As incorporated on the Se sublattice (next to 3 Nb) in trigonal NbWSe2Te2 in P3m1, trigonal (1-in-8 replacement) was studied in PBE+D3(BJ), where its a-axis lattice constant equals 3.446 Å, its unit cell dimension c equals 13.22 Å, its mean dopant-site bond length (CN = 3) equals 2.546 Å and its ΔV/V (per-atom volumes) equals -0.161 %.

Ga substituting for C in C in Ia-3 (1 in 32) was studied in MACE-MPA-0+D3(BJ) (machine-learned potential), where its substitution energy equals 4.42 eV.

Within PBE, trigonal intermetallic CoAuAl3(11-20) in P3m1, trigonal (film thickness 8.2 Å) (remark: doubtful: it includes the strain energy of another functional's geometry) is found to have a surface energy of 1.37 J/m^2.

Within LDA, a (001) slab of baddeleyite (ZrO2) (film thickness 8.0 Å) is found to have an ionisation energy of 7.46 eV.